DFT results

formula  space group  case  method  remark  result
CH3N3O2Se  No. 2  -  HSE06+BSE  -  binding energy of the lowest direct exciton 3.274 eV; energy of the lowest bright exciton 3.103 eV
Rb2TaBr6  Fm-3m  -  DFT (PBEsol)  -  density of states within about 0.2 eV of the Fermi level 0.909 states/eV per atom; shear modulus (Hill average) 7.29 GPa; Young's modulus (Hill average) 18.56 GPa; elastic constant C11 20.31 GPa; elastic constant C12 10.32 GPa; elastic constant C44 9.38 GPa
AgTl3H4  No. 44  -  hybrid DFT (HSE06)  -  formation energy 0.31 eV per atom
CaCdPH  P63mc  -  DFT (r2SCAN)  -  electron effective mass 0.46 electron masses
Li2GeSe3  No. 8  -  hybrid DFT (HSE06)  -  calculated smallest direct gap 0.739 eV
VHf2S2Se4  No. 8  -1% biaxial strain in the (001) plane  r2SCAN+D3(BJ)  -  volume 22.3 Å³ per atom
Cu3Co4Fe  No. 47  +2% biaxial strain in the (100) plane  DFT (PBEsol)  -  volume 11.0 Å³ per atom
AgFeBr2I2  C2  -  MACE-MPA-0 (machine-learned potential)  doubtful: it relaxed to a cell whose proportions differ from the given one's by over 8%  elastic Debye temperature 94.01 K
stibnite Sb2S3  Pnma  +1.5% biaxial strain in the (100) plane, other dimensions held  r2SCAN+D3(BJ)  -  electron effective mass 0.42 electron masses
SnGeSi4  No. 8  -  hybrid DFT (HSE06)  -  calculated smallest direct gap 1.230 eV
AlAuTi2  No. 139  on the lattice of Hf2AuAl  DFT (PBEsol)  -  density of states within about 0.2 eV of the Fermi level 1.082 states/eV per atom; mean Fermi velocity 2.858 10⁵ m/s; spin polarisation near the Fermi level -8.17 %; largest spin moment on one atom 0.511 μB
Zn3Ta2Hf  No. 123  -  DFT (PBEsol)  without LO-TO splitting  highest zone-center phonon 219 cm⁻¹